compound	space group	theory	remark	result
Ca1 Cs4 Np3 O12	Im-3m, No. 229	DFT-r2SCAN	-	electron effective mass m* 3.40 mₑ
Au1 Nb1 Ti1 Zn1	Pmmm, No. 47	DFT-r2SCAN	-	C_abs/V of a small sphere in water (400–700 nm) 16 μm²/μm³; C_abs/V of a small sphere in water (700–1350 nm) 5.7 μm²/μm³
Al4 Au3 Ir1 Y2	P-4m2, No. 115	DFT-r2SCAN	-	mean Y Bader volume 16.0 Å^3; mean Ir Bader volume 28.7 Å^3; mean Au Bader volume 32.5 Å^3; mean Al Bader volume 7.7 Å^3
As1 Cl1 Fe1 O2	P21/m, No. 11	r²SCAN+U	-	first-neighbor distance r(As–O) 1.83 angstrom; first-neighbor distance r(Fe–O) 2.14 angstrom; first-neighbor distance r(Fe–Cl) 2.47 angstrom
Y4PtS3	Cmmm	DFT-r2SCAN	-	elastic modulus c11 138 GPa; elastic modulus c12 43.0 GPa; elastic modulus c13 76.6 GPa; elastic modulus c22 167 GPa; elastic modulus c23 33.0 GPa; elastic modulus c33 151 GPa
Cu1 Eu1 Nd1 S3	Pnma, No. 62	DFT-r2SCAN	4f levels left out	formation energy relative to the convex hull 0.0 meV/atom; ρ_calc 5.93 g/cm³; net magnetic moment excluding Nd 4f moments 0.00 μB per formula unit
Sc3Pd2Si4	C2/m	DFT-r2SCAN	-	elastic modulus c11 177 GPa; elastic modulus c12 122 GPa; elastic modulus c13 76.4 GPa; elastic modulus c22 201 GPa; elastic modulus c23 73.5 GPa; elastic modulus c33 225 GPa
B1 Cu3 Ni3 Zn2	P-62m, No. 189	DFT-r2SCAN	-	intensity reflection coefficient at 450 nm 55 %; intensity reflection coefficient at 550 nm 63 %; intensity reflection coefficient at 633 nm 57 %; intensity reflection coefficient at 650 nm 56 %